First-principles data

HSE06 on r2SCAN geometries run on amorphous ternary oxide containing indium and gallium in a mole ratio of 1 to 2, O atom (bonded to 2 In and 2 Ga; 3.34 Å from the defect) at interstitial H (charge -1; as a hydroxyl; nearest metals Ga at 2.3 Å, In at 2.5 Å, In at 2.5 Å, In at 2.8 Å and Ga at 3.1 Å) (remark: such values missed their lab check; a learned potential made the glass; metals trap two of the electrons, and in HSE06 such forms are almost never as stable as charge +1; includes a lasting rearrangement of the glass; the sign means little, as η is near 1) finished: quadrupole coupling C_Q of ¹⁷O = 2.16 MHz
DFT-r2SCAN run on amorphous ternary oxide containing gallium and zinc in a mole ratio of 5 to 1, O atom (bonded to 2 Ga and 1 Zn at 1.83 to 1.97 Å) (the higher in coupling of 2 such), quenched sample no. 7, free of defects (remark: such values missed their lab check; a learned potential made the glass) finished: quadrupole coupling C_Q of ¹⁷O = 5.45 MHz, field-gradient asymmetry η = 0.41
DFT-r2SCAN run on amorphous ternary oxide containing indium and zinc in a mole ratio of 2 to 1, O atom (bonded to 2 In and 2 Zn; 2.95 Å from the defect) at an O vacancy (charge +2; the missing O was bonded to 4 In and 1 Zn; nearest metals Zn at 2.3 Å, In at 2.4 Å, In at 2.4 Å, In at 2.5 Å and In at 2.8 Å) (remark: such values missed their lab check; a learned potential made the glass; includes a lasting rearrangement of the glass; the sign means little, as η is near 1) finished: quadrupole coupling C_Q of ¹⁷O = -2.10 MHz, field-gradient asymmetry η = 0.98
HSE06 on r2SCAN geometries run on In-Ga-Zn oxide (amorphous, 3:2:1 metal atomic ratio), O atom (of a hydroxyl; neighbours Ga at 1.86 Å (which has 4 O), In at 2.21 Å (6 O); H at 1.027 Å; 1.03 Å from the defect) at interstitial H (charge -1; as a hydroxyl; nearest metals Ga at 2.3 Å, Zn at 2.6 Å, In at 2.7 Å, Ga at 2.7 Å and Ga at 3.0 Å) (remark: such values missed their lab check; a learned potential made the glass; it may ionize in a larger cell; metals trap two of the electrons, and in HSE06 such forms are almost never as stable as charge +1) finished: quadrupole coupling C_Q of ¹⁷O = 4.39 MHz, field-gradient asymmetry η = 0.56
LAK on r2SCAN geometries run on amorphous ternary oxide containing indium and gallium in a mole ratio of 2 to 1, O atom (bonded to 2 In and 2 Ga; 2.38 Å from the defect) at interstitial H (charge -1; as H on metal; nearest metals Ga at 1.7 Å, In at 2.2 Å, In at 2.8 Å, Ga at 2.9 Å and Ga at 3.1 Å) (remark: such values missed their lab check; a learned potential made the glass; the structure isn't a minimum in HSE06; usually not the lowest form at this charge) finished: quadrupole coupling C_Q of ¹⁷O = -2.76 MHz
HSE06 on r2SCAN geometries run on amorphous Ga-Zn oxide (Ga:Zn = 2:1), O atom (bonded to 2 Ga and 2 Zn; 3.69 Å from the defect) at an O vacancy (charge 0; the missing O was bonded to 3 Ga; nearest metals Ga at 1.4 Å, Ga at 1.6 Å, Ga at 2.0 Å, Zn at 3.4 Å and Ga at 3.5 Å) (remark: such values missed their lab check; a learned potential made the glass) finished: quadrupole coupling C_Q of ¹⁷O = -4.32 MHz
HSE06 on r2SCAN geometries run on amorphous In2O3, O atom (bonded to 4 In; 3.77 Å from the defect) at interstitial H (charge +1; as a hydroxyl; nearest metals In at 2.4 Å, In at 2.4 Å, In at 2.5 Å, In at 2.7 Å and In at 3.5 Å) (remark: such values missed their lab check; a learned potential made the glass; the structure isn't a minimum in HSE06) finished: quadrupole coupling C_Q of ¹⁷O = -1.24 MHz
HSE06 on r2SCAN geometries run on amorphous In-Ga-Zn oxide (In:Ga:Zn = 4:1:1), O atom (bonded to 4 In; to 3 In without the defect; 3.18 Å from the defect) at an O vacancy (charge 0; the missing O was bonded to 4 In; nearest metals In at 1.9 Å, In at 2.2 Å, In at 2.3 Å, In at 2.7 Å and In at 3.9 Å) (remark: such values missed their lab check; a learned potential made the glass) finished: quadrupole coupling C_Q of ¹⁷O = 3.19 MHz